Computed values

When Ag2 Ga1 In1 Te4 (space group I4̄, #82) is calculated with r²SCAN, the bulk elastic modulus is 44 GPa.

We ran r²SCAN on ilmenite-type lithium metaarsenate and found that its bulk elastic modulus is 105 GPa.

When Sb1 Si2 Te4 (space group C2/m, #12) is calculated with r²SCAN+rVV10, the bulk elastic modulus is 44 GPa.

When Ra3In4O9 (space group R-3m) is calculated with r²SCAN, the bulk elastic modulus is 119 GPa.

We ran r²SCAN on Ge1 O1 Zr3 (space group Cmcm, #63) and found that its bulk elastic modulus is 159 GPa.

When K3AuSn4 (space group Pmmn) is calculated with r²SCAN, the bulk elastic modulus is 17 GPa.

When Al2 Fe5 Ge1 (space group I4/mmm, #139) is calculated with r²SCAN, the bulk elastic modulus is 145 GPa.

When Ag2 Br6 Mo1 (space group P3̄1c, #163) is calculated with r²SCAN+rVV10, the bulk elastic modulus is 39 GPa.

When Ni3 W1 (space group Pmmn, #59) is calculated with r²SCAN, the bulk elastic modulus is 273 GPa.

When Ag1 As1 Pt1 S2 (space group Cmc2₁, #36) is calculated with r²SCAN+rVV10, the bulk elastic modulus is 107 GPa.

When Ho3Cu4Ge4 (space group Immm) is calculated with r²SCAN, the bulk elastic modulus is 110 GPa.

When CrNi3Sb4 (space group P-3m1) is calculated with r²SCAN, the bulk elastic modulus is 106 GPa.

We ran r²SCAN on Sc3Mg3Pd2 (space group P-62m) and found that its bulk elastic modulus is 74 GPa.

We ran r²SCAN on La4 O13 Si3 Sr1 (space group P3̄, #147) and found that its bulk elastic modulus is 124 GPa.

When Al1 Cd1 Cu1 Te3 (space group I4̄2d, #122) is calculated with r²SCAN+rVV10, the bulk elastic modulus is 53 GPa.

We ran r²SCAN on Mg3 Sc1 (space group Fm3̄m, #225) and found that its bulk elastic modulus is 46 GPa.